Calculated properties

At the DFT (r2SCAN) level, Zr4CoIr in I422 shows a sizes of spin moments (with spin-orbit coupling, Co) of 0.91 μB.

At the DFT (r2SCAN) level, Chevrel phase NpMo6Se8 shows a sizes of spin moments (with spin-orbit coupling, Np) of 3.59 μB.